Simulation summary

r2SCAN+rVV10 with PBEsol's Born charges and ε∞ gives perovskite SrTiO3 with 6 Y for Sr and 6 Al for Ti in 8 formula units (one quasi-random cell, stress-free, space group Pm, pseudocubic axes a ≤ b ≤ c, single domain at 0 K and fixed strain) (remark: this method missed its lab check; omits the quantum motion that keeps real SrTiO3 non-polar) a minimum principal static relative permittivity of 20.8, an intermediate principal component of the diagonalized static dielectric tensor of 23.1 and a static dielectric constant κ along the highest-permittivity principal axis of 26.0.